First-principles data

## BiO(NO3) (space group Aem2)
HSE06 results
theoretical E<sub>gap</sub>: 4.34 eV

## SnKBr<sub>2</sub>F (space group P2<sub>1</sub>/m)
G0W0 with spin-orbit coupling results
theoretical E<sub>gap</sub>: 4.69 eV